{"formula": "Zr2Ni2Sn", "sg": "Cmmm", "xc": "PBEsol", "remark": "without LO-TO splitting", "highest-frequency Γ mode without LO–TO splitting [cm^-1]": 258}